According to r2SCAN, a Ga atom (bonded to 5 O at 1.83 to 2.21 Å) in underdense amorphous InGaZnO₄ of density 4.75 g/cm³ (defect-free, melt-quenched sample 7) (remark: such values missed their lab check; a learned potential made the glass) has a nuclear quadrupole coupling constant C_Q of ⁷¹Ga of -27.1 MHz and a quadrupole asymmetry parameter η of 0.81.